First-principles data

- Bi3AsSb4Se6Te6 [Pm]: HSE06 (remark: doubtful: it includes the strain energy of another functional's geometry) energy of mixing ΔE_mix (reference states: Bi2Sb2Se3Te3 and As2Sb2Se3Te3, both in space group Cm) 8.327 meV per atom
- BiAs3Sb4Se6Te6 [Pm]: HSE06 (remark: doubtful: it includes the strain energy of another functional's geometry) energy of mixing ΔE_mix (reference states: Bi2Sb2Se3Te3 and As2Sb2Se3Te3, both in space group Cm) 15.52 meV per atom